Mg2Cd3S3Te2 [R3m], (11-20) surface, 4.3 Å film / HSE06 / computed smallest direct gap 3.332 eV